Calculated properties

| compound | space group | case | method | remark | defect formation energy [eV] |
|---|---|---|---|---|---|
| Al5As4InP2 | P3m1 | point defect Al_{In}^0, 48-atom cell, from the pure elements | TM | doubtful: it includes the strain energy of another functional's geometry | -0.69 |